Computed values

Within rev-vdW-DF2, the band of the bend of OH bonded to Si (the 3rd highest in wavenumber of 3 such; one mode per cell) at the reacting site before the step O-H* + O-Si(nPr)Cl2* → (O)2Si(nPr)Cl* + HCl (earlier: Si(nPr)Cl3 binds at O-H and loses Cl as HCl) on amorphous SiO2 with 4.1 OH per nm² (1.5 nm² cell) (remark: not checked against measurements; one small patch, and a learned potential made the glass) is found to have an infrared intensity (per cell, field normal to the surface) of 23 km/mol.